- PbSn₂S₂Se (110) in Cmc2₁, 5.7 Å thick film: HISS IP 5.51 eV
- Cd₄FeOSe₄ in I4̄, neutral Hᵢ, cell size N_atoms = 30: r2SCAN+rVV10 N(E) within ~0.4 eV of EF 0.194 states/eV per atom, spin polarization around the Fermi energy -84.22 %, total spin moment per cell 11.33 μ_B, maximum site-projected spin moment 3.344 μ_B
- FeCo₄Pd₃B₈ in P1: DFT (r2SCAN) (remark: doubtful: it includes the strain energy of another functional's geometry) ΔEf -0.07 eV/atom
- Ti₂V₂Cu in Fmmm: r2SCAN+rVV10 N(E) within ~0.4 eV of EF 1.171 states/eV per atom
- CoPtNi2 in I-4m2: EAM (force field) VRH shear modulus G 62.83 GPa, Hill-averaged Young's modulus 170.7 GPa, elastic constant C11 243.0 GPa, elastic constant C12 177.9 GPa, elastic constant C13 179.3 GPa, elastic constant C33 251.0 GPa
- Cs₂CdSbH in P2₁/m: mBEEF theoretical E_gap 1.64 eV
- In₃As₂Sb (010) in Cmc2₁, 11.4 Å thick film: DFT (r2SCAN) surface energy 0.47 J/m^2
- Nb₆IrSn in Pm3̄, Zn_Sn, sublattice concentration 1/4: DFT (r2SCAN) N(E) within ~0.4 eV of EF 0.948 states/eV per atom
- Sr₂Ru₂O₇ in I4₁/amd, Se_O (next to 4 Sr), sublattice concentration 1/28: MACE-MPA-0 (machine-learned potential) substitution energy 4.26 eV
- Ba₂Ga₂O₅ in C2/m: DFT (PBEsol) atomic volume 14.8 Å³ per atom
- MnIr3 in Pm-3m: DFT (PBEsol) ΔEf -0.15 eV/atom
- Ba₄TeI₄ in C2/m: DFT (r2SCAN) ΔEf -1.96 eV/atom